crystal & symmetry & method & result \\
\hline
Ca5Cu6O12 & P2/c & DFT-r2SCAN & electron DOS effective mass 3.0 m₀; conduction-band effective DOS at 300 K 1.3e+20 cm⁻³; energy offset of the next same-spin conduction band 0.12 eV; m$_{h}$* 6.7 m₀; hole density-of-states effective mass 7.2 m₀; N$_{v}$ at 300 K 4.8e+20 cm⁻³ \\
ZrY$_{2}$S$_{5}$ & Cmcm, orthorhombic & r2SCAN+rVV10 & electron DOS effective mass 2.0 m₀; conduction-band effective DOS at 300 K 6.9e+19 cm⁻³; gap to the next-higher conduction band 0.00 eV; m$_{h}$* 0.74 m₀; hole density-of-states effective mass 1.6 m₀; N$_{v}$ at 300 K 5e+19 cm⁻³ \\
C$_{4}$H$_{2}$Cl$_{2}$N$_{4}$O$_{2}$ & C2/c, monoclinic & r2SCAN+rVV10 & electron DOS effective mass 11 m₀; conduction-band effective DOS at 300 K 9.6e+20 cm⁻³; gap to the next-higher conduction band 0.00 eV; m$_{h}$* 3.5 m₀; hole density-of-states effective mass 3.2 m₀; N$_{v}$ at 300 K 1.5e+20 cm⁻³ \\
MnF$_{3}$ & P2$_{1}$/c, monoclinic & r2SCAN+U & electron DOS effective mass 1.6 m₀; conduction-band effective DOS at 300 K 5.3e+19 cm⁻³; energy offset of the next same-spin conduction band 0.04 eV; energy distance to the bottom of the conduction band of opposite spin 2.53 eV; m$_{h}$* 4.4 m₀; hole density-of-states effective mass 4.1 m₀ \\
C$_{8}$H$_{14}$ClNO & P2$_{1}$, monoclinic & r2SCAN+rVV10 & electron DOS effective mass 5.2 m₀; conduction-band effective DOS at 300 K 3e+20 cm⁻³; gap to the next-higher conduction band 0.01 eV; m$_{h}$* 3.2 m₀; hole density-of-states effective mass 3.9 m₀; N$_{v}$ at 300 K 2e+20 cm⁻³ \\
VFeMg$_{6}$O$_{8}$ & Cmmm, orthorhombic & r2SCAN+U & electron DOS effective mass 4.3 m₀; conduction-band effective DOS at 300 K 2.2e+20 cm⁻³; energy offset of the next same-spin conduction band 0.03 eV; m$_{h}$* 4.0 m₀; hole density-of-states effective mass 5.5 m₀; N$_{v}$ at 300 K 3.3e+20 cm⁻³ \\
Bi$_{4}$As$_{2}$S$_{3}$ & P$\bar{3}$m1, trigonal & r2SCAN+rVV10 & electron DOS effective mass 0.35 m₀; conduction-band effective DOS at 300 K 5.2e+18 cm⁻³; gap to the next-higher conduction band 0.47 eV; m$_{h}$* 0.42 m₀; hole density-of-states effective mass 2.4 m₀; N$_{v}$ at 300 K 9.1e+19 cm⁻³ \\
Li4Dy3TmTe8 & R-3m & r2SCAN+rVV10 & electron DOS effective mass 0.91 m₀; conduction-band effective DOS at 300 K 2.2e+19 cm⁻³; gap to the next-higher conduction band 0.01 eV; m$_{h}$* 0.57 m₀; hole density-of-states effective mass 1.8 m₀; N$_{v}$ at 300 K 6.1e+19 cm⁻³ \\